Calculated properties

PBEsol run on TiWIr₆ [P-6m2, #187] finished: elastic tensor component C33 = 717.2 GPa, elastic tensor component C44 = 181.7 GPa, Voigt-Reuss-Hill Poisson ratio ν_VRH = 0.251, longitudinal acoustic velocity (polycrystalline average) = 5.621 km/s, polycrystalline shear wave velocity = 3.241 km/s, Debye temperature from elastic wave velocities = 442.6 K
PBEsol run on MnFe4Co2Pt [I4/mmm] finished: formation energy from the elements = 0.05 eV atom⁻¹
PET-OMAD-S (machine-learned potential) run on Sr₂CaMgCu₄Sb₄ [C2/m, #12], +0.5% isotropic strain within the (001) plane finished: atomic volume = 23.0 Å³ per atom
r²SCAN run on Pd₈Ni₃Pt [P1, #1], under uniaxial strain of -1.6% in the [100] direction finished: net spin moment = 0.49 μB per atom